formula & symmetry & case & theory & remark & result & measured \\
\hline
ordered In0.6Al0.4P & C2, no. 5 & gallium atom occupying an indium lattice site (GaIn) (site 1 of 2), 11.1% Ga doping & HSE06 & - & lattice parameter a 12.72 Å; b lattice parameter 5.693 Å; c lattice constant 8.993 Å; average distance from the dopant site to its 4 nearest neighbors 2.395 Å; change in cell volume per atom -1.474 % & - \\
AuPt2 & P-3m1, no. 164 & (0001)-oriented surface, slab thickness = 20.9 Å & rVV10+SOC & - & γ_surf 1.67 J m-2 & - \\
Cu4Y3Zn2 & C2/m, no. 12 & (010)-oriented surface, slab thickness = 8.5 Å & HSE06 & - & work function Φ 3.42 eV & - \\
AlCuIrPt & F-43m, no. 216 & - & HISS & doubtful & DOS within ~0.4 eV of EF 0.227 states/eV per atom & - \\
As2SeTe2 & - & scandium atom occupying a tellurium lattice site (ScTe) in a sheet, substitution level 1/24 & r²SCAN+D3(BJ) & doubtful & work function Φ 4.92 eV & - \\
PtSn3Sr3 & P-1, no. 2 & neutral vacant strontium site (VSr) (15-fold site), cell size N_atoms = 28 & PBEsol & - & DOS within ~0.4 eV of EF 0.491 states/eV per atom & - \\
Al2Ni3PdZr2 & P3m1, no. 156 & neutral vacant zirconium site (VZr) (next to 6 Al, 7 Ni and 1 Pd), pure-element reservoirs, 32-atom supercell & LDA & doubtful: it includes the strain energy of another functional's geometry & E_f 4.91 eV & - \\
GeLaNNi2 & C2/c, no. 15 & neutral vacant germanium site (VGe), cell size N_atoms = 30 & HSE06 & - & DOS within ~0.4 eV of EF 0.389 states/eV per atom & - \\
B2O6U & - & neutral vacant oxygen site (VO) (next to 1 U) in a sheet, cell size N_atoms = 27 & r2SCAN & - & maximum local spin moment 1.782 μB & - \\
AuGa6Ru5 & Immm, no. 71 & (001)-oriented surface, slab thickness = 6.4 Å & optB88-vdW & - & work function Φ 4.79 eV & - \\
As2Cr2Sr & I4/mmm, no. 139 & neutral vacant strontium site (VSr), cell size N_atoms = 25 & PBEsol & not the ground state & DOS within ~0.4 eV of EF 0.833 states/eV per atom; degree of spin polarisation around EF 8.94 %; net spin magnetic moment per cell 20.72 μB; maximum local spin moment 1.996 μB & - \\
Ba2Br2Cu3O4 & Fmmm, no. 69 & - & PBEsol & - & DOS within ~0.4 eV of EF 0.246 states/eV per atom; degree of spin polarisation around EF 20.42 %; maximum local spin moment 0.383 μB & - \\
MnO6Pt3 & Cmmm, no. 65 & - & r2SCAN & not the ground state & maximum local spin moment 4.397 μB & - \\
Ge4SiSn7 & P3m1, no. 156 & neutral vacant tin site (VSn) (site 7 of 7), cell size N_atoms = 36 & r2SCAN & - & avg. 1NN radial relaxation around the defect (+ outward, − inward) -0.399 Å; max. displacement of host atoms 0.472 Å & - \\
Nb3Te & Pm-3n, no. 223 & chlorine atom occupying a tellurium lattice site (ClTe), substitution level 1/16 & r2SCAN & doubtful & energy of substitution 2.36 eV & - \\
Y2CBr2 & R-3m & sheet, 1 layer & PET-OMAD-S+D3(BJ) (machine-learned potential) & - & energy of cleavage 0.46 J m-2 & - \\
delafossite CoO2Pt & - & copper atom occupying a platinum lattice site (CuPt), substitution level 1/7 & WC & doubtful: it includes the strain energy of another functional's geometry & energy of substitution 0.22 eV & - \\
AsIn3PSb & Pmm2, no. 25 & - & HSE06 & - & calculated largest energy gap near the Fermi level 0.322 eV; calculated energy of the lowest unoccupied state relative to the highest occupied state 0.322 eV & - \\
Ti2AlC MAX phase & P63/mmc & - & mBEEF & - & DOS within ~0.4 eV of EF 0.371 states/eV per atom & - \\
C4Ta2WZr & - & (11-20) surface slab, about 8 Å thick, with niobium in place of the outermost tantalum & r2SCAN & - & DOS within ~0.2 eV of EF 0.406 states/eV per atom & - \\
LiNbO2 & R3m, no. 160 & titanium atom occupying a niobium lattice site (TiNb), substitution level 1/13 & HSE06 & doubtful: a missing or small moment may come from starting with too little spin, or none & calculated largest energy gap near the Fermi level 2.191 eV; calculated energy of the lowest unoccupied state relative to the highest occupied state 0.000 eV & - \\
Ni3AgIn2 & P-6m2 & - & HISS & - & DOS within ~0.4 eV of EF 0.388 states/eV per atom & - \\
BCo3 & Pnma, no. 62 & - & r²SCAN+rVV10 & - & calculated band gap 0.00 eV & band gap = 0 eV (a metal, no gap) \\
CsCuF3 & I4/mcm, no. 140 & neutral interstitial hydrogen atom (H_i), cell size N_atoms = 30 & r²SCAN+SOC & - & DOS within ~0.4 eV of EF 0.268 states/eV per atom & - \\
Na4NiPdCr2F14 & C2/m & - & PET-OMat-S (machine-learned potential) & - & mean atomic volume 13.5 Å3/atom & - \\
Cu2Sb2Se5 & - & neutral vacant antimony site (VSb) in a sheet, cell size N_atoms = 36 & PBEsol & - & DOS within ~0.4 eV of EF 0.432 states/eV per atom & - \\
KTaO3 & C2/m & Ge substituting for Ta, 1 in 6 & PBEsol & - & energy of substitution 6.55 eV & - \\
Pb2SeSn2Te3 & C2/m, no. 12 & chlorine atom occupying a tellurium lattice site (ClTe) (next to 4 Pb and 2 Sn), 16.7% Cl doping & PBEsol & - & calculated energy of the lowest unoccupied state relative to the highest occupied state 0.000 eV & - \\
BCrZr & P4/nmm, no. 129 & (001)-oriented surface, slab thickness = 20.1 Å & LDA (VWN) & doubtful: it includes the strain energy of another functional's geometry & γ_surf 2.04 J m-2 & - \\
ordered Ta0.5Nb1.5C & Pmn2_1, no. 31 & - & PBEsol & - & mean atomic volume 13.7 Å3/atom & - \\
Ge2Si3Sn & Pmm2, no. 25 & neutral tin-on-germanium antisite defect (SnGe) (next to 4 Si), cell size N_atoms = 24 & HSE12+SOC & - & calculated largest energy gap near the Fermi level 0.674 eV; calculated energy of the lowest unoccupied state relative to the highest occupied state 0.674 eV & - \\
AgCs2NbS4 & Fddd, no. 70 & (010)-oriented surface, slab thickness = 14.1 Å & LDA & - & ionization energy 4.70 eV & - \\